Computed values

r2SCAN run on V_Ge center in the near-interface region of SiO2-on-Si0.75Ge0.25(110) with Si0.75Ge0.25 strained in plane to Si, 2.8 Å from interface 1 on the Si0.75Ge0.25 side, site with 4 Si neighbors (remark: one site in one model; shallow levels aren't counted; the defect moves or rebonds away from this site; includes a wider rearrangement of the stack; its rebonding leaves an atom further out short of a bond) finished: stable charge with the Fermi level at the VBM of Si0.75Ge0.25 = 0.00 e, stable charge with the Fermi level at the CBM of Si0.75Ge0.25 = -3 e
HSE06 run on P on Si's site with added H near the interface of HfO2/SiO2 on Si0.75Ge0.25(001) strained to Si, 7.3 Å into the Si0.75Ge0.25 from interface 1, the upper (001) face of Si0.75Ge0.25 against SiO2 (remark: one site in one model; shallow levels aren't counted; the passivant doesn't stay bonded at the defect; its depth differs with its charge) finished: stable charge with the Fermi level at the VBM of Si0.75Ge0.25 = 2 e, stable charge with the Fermi level at the CBM of Si0.75Ge0.25 = 0.00 e